Calculated properties

r²SCAN+rVV10 run on Ga4Se3Te in #186, evaluated at temperature T = 300 K finished: phonon thermal conductivity (κph) = 12 W m⁻¹ K⁻¹, lattice thermal conductivity κ_pure of isotopically pure material = 13 W m⁻¹ K⁻¹, lattice thermal conductivity κL for 100 nm grains = 6.1 W m⁻¹ K⁻¹, lattice heat diffusivity = 8.1 mm²/s, volumetric specific heat at constant volume = 1.51 MJ/(m³ K), Cv-weighted anharmonic phonon linewidth as % of frequency = 0.77
r2SCAN run on AlNNd2O3 in #107, evaluated at temperature T = 600 K finished: κL along a = 4.7 W m⁻¹ K⁻¹, lattice thermal conductivity along the b axis = 4.7 W m⁻¹ K⁻¹, phonon thermal conductivity parallel to c = 3.8 W m⁻¹ K⁻¹
r2SCAN run on AlGaSe4Zn in #82, evaluated at temperature T = 600 K finished: phonon thermal conductivity (κph) = 4.5 W m⁻¹ K⁻¹, lattice thermal conductivity κ_pure of isotopically pure material = 4.5 W m⁻¹ K⁻¹, lattice thermal conductivity κL for 100 nm grains = 2.7 W m⁻¹ K⁻¹, lattice heat diffusivity = 2.7 mm²/s, volumetric specific heat at constant volume = 1.68 MJ/(m³ K), Cv-weighted anharmonic phonon linewidth as % of frequency = 1.9
r2SCAN run on NdS6Y3 in #11, evaluated at temperature T = 300 K finished: κL along a = 2.4 W m⁻¹ K⁻¹, lattice thermal conductivity along the b axis = 4.6 W m⁻¹ K⁻¹, phonon thermal conductivity parallel to c = 3.1 W m⁻¹ K⁻¹
r2SCAN run on FGaO4S in #15, evaluated at temperature T = 600 K finished: phonon thermal conductivity (κph) = 2.3 W m⁻¹ K⁻¹, lattice thermal conductivity κ_pure of isotopically pure material = 2.3 W m⁻¹ K⁻¹, lattice thermal conductivity κL for 100 nm grains = 2.1 W m⁻¹ K⁻¹, lattice heat diffusivity = 0.73 mm²/s, volumetric specific heat at constant volume = 3.19 MJ/(m³ K), Cv-weighted anharmonic phonon linewidth as % of frequency = 5.7
r²SCAN+U run on vanadium(III) oxyfluoride in #4, evaluated at temperature T = 600 K finished: phonon thermal conductivity (κph) = 6.5 W m⁻¹ K⁻¹, lattice thermal conductivity κ_pure of isotopically pure material = 6.5 W m⁻¹ K⁻¹, lattice thermal conductivity κL for 100 nm grains = 5.4 W m⁻¹ K⁻¹, lattice heat diffusivity = 1.9 mm²/s, volumetric specific heat at constant volume = 3.51 MJ/(m³ K), Cv-weighted anharmonic phonon linewidth as % of frequency = 2.6
r²SCAN+U run on MnSc2VO6 in P1, at 300 K finished: κL along a = 8.0 W m⁻¹ K⁻¹, lattice thermal conductivity along the b axis = 7.5 W m⁻¹ K⁻¹, phonon thermal conductivity parallel to c = 7.4 W m⁻¹ K⁻¹
r2SCAN run on MgMnN2 in #166, evaluated at temperature T = 300 K finished: phonon thermal conductivity (κph) = 33 W m⁻¹ K⁻¹, lattice thermal conductivity κ_pure of isotopically pure material = 35 W m⁻¹ K⁻¹, lattice thermal conductivity κL for 100 nm grains = 20 W m⁻¹ K⁻¹, lattice heat diffusivity = 10 mm²/s, volumetric specific heat at constant volume = 3.24 MJ/(m³ K), Cv-weighted anharmonic phonon linewidth as % of frequency = 0.71